r2SCAN on r2SCAN+rVV10 geometries gives a surface Ru atom (bonded to 6 Al and 4 Ru, and to Si and Br of the adsorbate; 0.2 Å above the adsorbate-free surface's top heavy atom) beside reacted SiBr4 (split into BrSi (on Ru), 2 × Br (on Al and Ru) and Br (on Ru)) on clean RuAl(110) surface (coverage = 1.00/nm2) (remark: other products may be lower) a Bader charge of Ru (ground state) of -1.62 e and a Bader charge of Ru (with the core hole, counting its charge) of -1.49 e.
r2SCAN on r2SCAN+rVV10 geometries gives a surface Ru atom (bonded to 9 Ru, and to Si of the adsorbate; 1.2 Å below the adsorbate-free surface's top heavy atom) beside reacted Si(nPr)Cl3 (split into C3H7ClSi (on O and Ru) and 2 × Cl (on Ru)) on Ru(0001) with a quarter monolayer of atomic oxygen adsorbed at hcp hollows in a (2×2) arrangement (coverage = 0.99/nm2) (remark: other products may be lower) a Bader charge of Ru (ground state) of -0.31 e and a Bader charge of Ru (with the core hole, counting its charge) of -0.61 e.